Calculated properties

| formula | system | theory | remark | gallium-71 quadrupolar coupling C_Q [MHz] |
|---|---|---|---|---|
| amorphous gallium-zinc oxide (1:2 Ga:Zn) | Ga atom (bonded to 4 O; 3.97 Å from the defect) at an O vacancy holding one H (charge -1; as H on metal; the missing O was bonded to 4 Zn; nearest metals Zn at 1.8 Å, Zn at 1.8 Å, Zn at 2.0 Å, Zn at 2.2 Å and Ga at 3.1 Å) | LAK on r2SCAN geometries | such values missed their lab check; a learned potential made the glass; it may ionize in a larger cell; metals trap two of the electrons, and in HSE06 such forms are almost never as stable as charge +1 | 13.2 |
| amorphous indium-gallium oxide (2:1 In:Ga) | Ga atom (bonded to 5 O at 1.89 to 2.10 Å), quenched sample no. 3, free of defects | LAK on r2SCAN geometries | such values missed their lab check; a learned potential made the glass | 24.6 |